{"formula": "diamond cubic Si", "sg": "Fd-3m, cubic", "case": "Ag_Si defect, charge -2, spin 1/2, about C1 symmetry, nucleus: Si with 4 Si at 2.36 to 2.37 Å, 5.84 Å from the atom with the most spin", "xc": "DD-PBE0 on HSE06 geometries", "remark": "rough, as it's sensitive to the k-mesh; the isotropic part lacks core polarization", "isotropic hyperfine constant a(²⁹Si) [MHz]": -21.0, "²⁹Si anisotropic hyperfine parameter b (with A∥ = a + 2b) [MHz]": -3.49}